First-principles data

Task: estimate the HSE06 result for a rocksalt CaSe(110) slab in Fm3̄m, cubic (CaSe termination above CaSe, from the bulk band edges).
Answer: E_vac − E_VBM 5.3 eV

Q: What does r2SCAN+rVV10 give for a tetragonal Ca₄GeSe₅(100) slab in I4, tetragonal (CaSe termination above CaSe and CaSe, from the bulk band edges)?
A: The CBM depth below vacuum is 2.2 eV.

Q: What does r2SCAN with HSE06 band edges give for N_O in triclinic Ba₃Nb₂O₂(PO₄)₄ in P1̄, triclinic (Wyckoff 2i, x = 0.05, y = 0.19, z = 0.22, growth conditions giving the defect its lowest formation energy)?
A: The defect formation energy at the valence band maximum (q = +2) is -0.58 eV, the defect formation energy at the valence band maximum (q = +1) is 0.91 eV, the defect formation energy at the valence band maximum (q = 0) is 2.58 eV and the defect formation energy at the valence band maximum (q = -1) is 4.61 eV.

Q: What does r2SCAN give for an orthorhombic Y₂CuO₄(100) slab in Cmce, orthorhombic (half a layer of CuO₂ termination above Y)?
A: The direction-averaged surface stress (tensile positive) is 0.1 N/m.

Task: estimate the r2SCAN result for the C_N–C_B center in c-BN (remark: at or just beyond a band edge in HSE06).
Answer: (0/2−) thermodynamic transition level above the valence band edge 5.29 eV

Task: estimate the r2SCAN result for a random mixed crystal of Cu₂Zn₀.₉₁₇Mg₀.₀₈₃SiSe₄ in Pmn2₁, orthorhombic.
Answer: enthalpy of mixing 0.3 meV atom⁻¹, interaction parameter Ω 0.034 eV per shared site, theoretical density 5.22 g/cc and relative volume deviation from Vegard's law 0.0 %

Task: estimate the r2SCAN with HSE06 band edges result for Cl on O's site in HfSiO4 in I41/amd.
Answer: luminescence band width at room temperature for capture of a hole by the defect with charge -1 0.91 eV

Task: estimate the r2SCAN with HSE06 band edges result for V_Mg in enstatite (MgSiO₃) (8c lattice site at (0.14, 0.12, 0.51) in reduced coordinates).
Answer: FWHM at room temperature of the luminescence from electron capture by a centre of charge -1 0.87 eV

Task: estimate the r2SCAN with HSE06 band edges result for Cuᵢ in tetragonal LiCuO in I4/mmm, tetragonal.
Answer: luminescence band width at room temperature for capture of a hole by the defect with charge 0 0.28 eV

Q: What does r2SCAN with HSE06 band edges give for S_B in tetragonal Cu₂GaBS₄ in I4̄, tetragonal?
A: The (1+/0) thermodynamic transition level above the valence band edge is 0.56 eV, the (1+/0) thermodynamic transition level below the conduction band edge is 2.52 eV, the (0/1−) thermodynamic transition level above the valence band edge is 1.26 eV, the (0/1−) thermodynamic transition level below the conduction band edge is 1.82 eV, the (1−/2−) thermodynamic transition level above the valence band edge is 1.55 eV and the (1−/2−) thermodynamic transition level below the conduction band edge is 1.53 eV.

Q: What does r2SCAN give for the (100) surface of RbAu in Pm-3m (ending in half a plane of Rb over Au, from the bulk band edges) (remark: The ionisation energy lies outside the usual range, so it may be wrong)?
A: The CBM depth below vacuum is 1.1 eV.

Q: What does r2SCAN give for an orthorhombic Sc₃Se₂S(011) slab in Immm, orthorhombic (half a layer of Sc termination above Se)?
A: The direction-averaged surface stress (tensile positive) is 1.4 N/m.

Task: estimate the r2SCAN+U result for neutral V_Ti in monoclinic Ti₂WO₆ in C2/m, monoclinic (Ti-rich limit).
Answer: defect formation enthalpy ΔH_f 4.6 eV

Task: estimate the r2SCAN result for a quadruple perovskite AgCu₃V₄O₁₂(211) slab (O termination above O).
Answer: workfunction 5.3 eV

Task: estimate the r2SCAN result for the (210) surface of VCoP in Pnma (ending in P over V).
Answer: Δz of surface P (positive away from the slab center) 0.02 angstrom

Q: What does r2SCAN with HSE06 band edges give for SnB4O7 in Pmn21?
A: The p-type limit of E_F − E_V is 0.67 eV and the n-type doping limit (E_CBM − E_F) is 2.27 eV.

Task: estimate the HSE06 result for Hᵢ in monoclinic SrMoO₄ in P2₁/c, monoclinic.
Answer: (1+/0) thermodynamic transition level above the valence band edge 4.26 eV, (1+/0) thermodynamic transition level below the conduction band edge 1.48 eV, (0/1−) thermodynamic transition level above the valence band edge 4.96 eV and (0/1−) thermodynamic transition level below the conduction band edge 0.78 eV

Task: estimate the r2SCAN result for a hexagonal Al₆(BO₃)₅F₃(101̄0) slab in P6₃/m, hexagonal (half a layer of F termination above 2 O).
Answer: E − E_VBM of occupied surface states 1.17 eV, lowest empty surface level below the bottom of the conduction band 0.60 eV and direction-averaged surface stress (tensile positive) 2.1 N/m

Q: What does HSE06 give for the (10-11) surface of Sr6CaSn(BO3)6 in R-3 (ending in O over B, from the bulk band edges)?
A: The E_vac − E_VBM is 7.5 eV.

Q: What does r2SCAN give for an orthorhombic ordered Cd₀.₅Zn₀.₅S(010) slab in Pmc2₁, orthorhombic (CdS termination above Zn)?
A: The calculated surface band gap is 2.01 eV.

Q: What does r2SCAN with HSE06 band edges give for Ag_Bi in triclinic AgBi₃O₂(PO₄)₂ in P1, triclinic (1a site at x = 0.18, y = 0.59, z = 0.07, in equilibrium with the competing phases the host would decompose into) (remark: further charges may be stable)?
A: The formation energy (E_F = E_g/2) is -0.22 eV.

Task: estimate the r2SCAN result for an isolated Ba solute atom in alpha-MoSi₂ (remark: it replaces Si; with a chemical potential of -0.55 eV for the replaced atom).
Answer: enthalpy of dissolution of the solute from its elemental form 6.64 eV

Q: What does r2SCAN with HSE06 band edges give for a holmium-on-copper antisite in HoCuS2 in #62?
A: The unpaired electron count excluding 4f shells at charge +2 is 0.00 and the unpaired electron count excluding 4f shells at charge +1 is 1.

Task: estimate the r2SCAN with HSE06 band edges result for N_O in triclinic Al₁₇O₂₁N₃ in P1, triclinic (1a site at (0.15, 0.9, 0.17)) (remark: further charges may be stable).
Answer: ZPL energy for electron capture by the 0 charge state 4.21 eV, lattice relaxation energy for electron capture by the 0 charge state 1.37 eV, average vibrational quantum for electron capture by a centre of charge 0 78 meV, lower bound on the Huang–Rhys factor S for electron capture in charge state 0 17.5, classical barrier height E_b for radiationless electron capture at defect charge 0 1.47 eV and free-to-bound emission peak (radiative electron capture, initial q = 0) 2.84 eV